DFT results

| formula | space group | method | result |
|---|---|---|---|
| Sr2UO4 | Pbam | r2SCAN+U | maximum sphere-projected spin moment 1.62 μB; energy of the lowest competing magnetic order relative to the lowest altermagnetic order -0.9 meV per magnetic atom |
| FrPt2Se3 | R-3m | r2SCAN+rVV10 | m* of holes parallel to the (001) plane 1.6 m₀; hole effective mass along [001] 3.3 m₀ |
| NaCaBr2Cl | Cmcm | r2SCAN+rVV10 | electron effective mass along a 0.42 m₀; electron effective mass along the b axis 1.1 m₀; electron effective mass along c 1.9 m₀ |
| Zr2VAgN | P4/mmm | r2SCAN | average net Bader charge per Zr atom 1.51 e; average net Bader charge per V atom 0.73 e; average net Bader charge per Ag atom -1.71 e; average net Bader charge per N atom -2.03 e |